Calculated properties

3C-SiC, Nᵢ, spin state with total moment 0 μB for defect charge +1 and 1 μB for defect charge 0
functional: HSE06 + one-dimensional multiphonon theory
remark: the spin is unsure; such values missed their lab check badly, and real capture can be far faster
direct multiphonon hole capture cross-section at 300 K, charge state 0: 2.7e-17 cm²
direct multiphonon hole capture cross-section at 150 K, charge state 0: 3e-17 cm²
direct multiphonon hole capture cross-section at 450 K, charge state 0: 3.3e-17 cm²
direct multiphonon hole capture coefficient at 300 K for the defect in charge state 0: 2.4e-10 cm³/s
E_a of the hole-capture cross-section σ_p(T) around 300 K (initial charge state q = 0): 0.01 eV